{"compound": "Al2Cu3GaSe6", "space_group": "C2, No. 5", "method": "LDA", "remark": "doubtful: it includes the strain energy of another functional's geometry", "energy of formation [eV per atom]": -0.45}
{"compound": "O8Sn3Sr2", "space_group": "C2/m, No. 12", "method": "r2SCAN", "volume [Å³ per atom]": 15.0}